Simulation summary

## TaPtS3Se (P3m1)
PBEsol results
calculated band gap: 0.00 eV

## ordered InP0.5As0.5 (R3m), (0001) plane strained biaxially by +2%
PBEsol results
volume: 27.5 Å³/atom

## RbMgCl3 (Pm-3m), +0.5% biaxial strain in the (110) plane
AK13 results
calculated band gap: 6.73 eV

## ordered Ti3Al0.5In0.5N (Fm-3m)
HISS results
calculated band gap: 0.00 eV